Simulation summary

r²SCAN gives Sc8Fe2In3Ga3 (space group I4/mmm) (remark: doubtful: the cells may be in different spin or electronic states, so their differences needn't come from the stated change) an energy relative to the composition-weighted average of Sc4FeGa3 and Sc4FeIn3 in their P4/mmm forms of 48.37 meV atom⁻¹.